Computed values

r2SCAN+rVV10 run on V3O10As (space group #115), (001) facet, top layer 5 O, then V, from the bulk band edges finished: electron affinity = 6.09 eV
DFT-r2SCAN run on BaGeO3 (space group P212121), (001) surface, ending in O over Ba finished: surface energy = 0.42 J/m²
HSE06 on a learned potential's paths run on ZnCd3Te4 (space group #215), Zn vacancy hopping, ion charge: 2, path: the easiest finished: migration barrier by its own sites alone = 1.42 eV
RPA+ on r2SCAN's orbitals run on ZnS, Li migration by the interstitial mechanism, zinc-blende, charge +1 (remark: this method missed its lab check) finished: migration barrier (in all three dimensions) = 0.61 eV